{"formula": "Ru₃B (110)", "sg": "Cmcm", "case": "10.6 Å thin film", "xc": "r²SCAN+D3(BJ)-ATM+SOC", "work function [eV]": 4.44}
{"formula": "PdAg₃ (100)", "sg": "Pmmn", "case": "11.6 Å thin film", "xc": "PBEsol", "work function [eV]": 4.75}
{"formula": "BaMgGa₃ (100)", "sg": "I4̄m2", "case": "6.8 Å thin film", "xc": "r2SCAN", "work function [eV]": 3.56}
{"formula": "Hf2Ta3VC6", "sg": "C2/m", "case": "(100) surface, 9.4 Å film", "xc": "HSE12s", "work function [eV]": 3.52}
{"formula": "V₂S", "sg": "P4/nmm", "case": "2D sheet, 3-layer", "xc": "rVV10", "work function [eV]": 4.51}
{"formula": "CoIn₅ (100)", "sg": "I4/mcm", "case": "3.5 Å thin film", "xc": "MS-B86bl", "work function [eV]": 3.64}
{"formula": "Ca₂PtAs₂ (001)", "sg": "C2/m", "case": "9.6 Å thin film", "xc": "PBEsol", "work function [eV]": 4.25}
{"formula": "Sc₂SiS (112̄0)", "sg": "R3̄m", "case": "7.4 Å thin film", "xc": "r²SCAN+rVV10", "work function [eV]": 4.05}
{"formula": "RhPdZnGa", "case": "(110) surface slab, slab thickness of about 8 Å", "xc": "BLYP", "work function [eV]": 4.50}
{"formula": "Ti₃Co₂Al (110)", "sg": "P4/mmm", "case": "4.0 Å thin film", "xc": "PBEsol", "work function [eV]": 4.06}
{"formula": "NbRu₃Ni₂Al₄ (010)", "sg": "Amm2", "case": "8.4 Å thin film", "xc": "r2SCAN", "work function [eV]": 4.87}
{"formula": "BaSrRhO₃ (100)", "sg": "C2/m", "case": "6.5 Å thin film", "xc": "PBEsol", "work function [eV]": 2.25}